DFT results

interfacial S at coincident Ru(0001)/low-quartz SiO2(0001) (O-terminated), most open Ru site substituted (one solute per 0.82 nm²), 13:4 commensurate cells, misorientation 13.9°, SiO2 strains -0.9% and -0.9% by DFT (r2SCAN) (remark: not checked against measurements; an idealized interface, with no sites tried inside the SiO2) => segregation energy from a substitutional site in bulk Ru (negative if bound) -2.63 eV
Sn-doped (20-21)[1-210] symmetric tilt GB in hcp Ru, solute on the Ru site 2.2 Å away from the interface plane, boundary area of 0.72 nm² per solute atom by DFT (r2SCAN) (remark: this method missed its lab check) => segregation energy from a substitutional site in bulk Ru (negative if bound) -0.20 eV
zinc at the coincidence-lattice interface between Ru(0001) and the N-terminated (0001) face of WC-type TaN, A = 1.01 nm² per solute, coincidence lattice of 16:13 surface meshes, azimuthal rotation 13.9°, TaN strained by 2.2% and 2.2% by DFT (PBEsol) (remark: not checked against measurements; an idealized interface, with no sites tried inside the TaN) => segregation energy from a substitutional site in bulk Ru (negative if bound) (most stable site) -0.98 eV